Simulation summary

According to r²SCAN with HSE06 band edges, the InAlAs2(001)/Pd3P interface (remark: this method failed its lab check) has a Φ_Bn of 0.65 eV and a Φ_Bp of 0.71 eV.

At the r²SCAN with hybrid band edges level, the amorphous Sr0.7Sc0.3O1.15/4H-SiC insulator-semiconductor interface (remark: a learned potential made the glass; this method failed a lab check: barrier for electrons) shows an electron barrier height of -0.008 eV.

At the r²SCAN+rVV10 with HSE06 band edges level, rhombohedral SrSn2As2(0001)/tetragonal PdSe(110) (remark: this method failed a lab check: a barrier's change between two metals on one substrate) shows a Φ_Bn of 0.10 eV and a Φ_Bp of 0.79 eV.

According to r²SCAN+rVV10 with HSE06 band edges, the single-layer Bi2Te3/Au(111) interface (remark: this method failed a lab check: a barrier's change between two contacts, against spectra) has a Φ_Bn of -0.745 eV and a Φ_Bp of 1.183 eV.